Simulation summary

| Crystal | Symmetry | System | Functional | Remark | Result |
|---|---|---|---|---|---|
| thermal ALD of Ru on Ru(0001) from Ru(dmbd)(CO)3, then O2, then CH3OH | - | doses: 10 Pa for 2 s then 100 Pa for 10 s then 100 Pa for 10 s, with 5 s purges, dmbd: 2,3-dimethylbutadiene | a mean-field microkinetic model on r²SCAN+rVV10//rev-vdW-DF2 (worse than guessing on published processes) | this model missed its lab check; the model has no sink for the precursor's carbon, so any that stays limits growth; no sign that the precursor is stable | upper bound of the ALD temperature window, 50–400 °C scan 400 °C |
| diamond cubic Si | Fd-3m | Re on Si's site, net spin 2 μB at charge +1 and 1 μB at charge 0 | DD-r²SCAN | such barriers missed their lab check, and real ones can be far lower | Eb,p (classical, CC diagram, q = 0 before capture) 0.00 eV; nonradiative hole capture barrier in the Marcus approximation, charge state 0 before capture 0.00 eV |
| a rearranged form of amorphous InGaZnO4 with OH, after adsorbing 6.9 HF per nm² | - | 1.16 nm² cell | r²SCAN+rVV10 | a rebuilt layer, which a real surface needn't reach; from a provisional projection; one patch of a glass that a learned potential made | average Zn-O back-bond ICOHP before surface modification (bonds that stay intact, surface Zn that receives 1 added F) -1.54 eV; mean ICOHP per intact Zn–O back bond in the modified surface, surface Zn carrying 1 added F -1.87 eV |
| gaseous Ge(tBu)Cl3 | - | name: (tert-butyl)trichlorogermane | binary-encounter-Bethe (BEB) theory on Hartree-Fock orbitals with an ωB97M-V threshold | not checked against measurements | total ionization cross section at an incident electron energy of 100 eV 21.0 Å²; total ionization cross section at an incident electron energy of 200 eV 16.5 Å²; total ionization cross section at an incident electron energy of 500 eV 9.52 Å²; total ionization cross section at an incident electron energy of 1000 eV 5.73 Å² |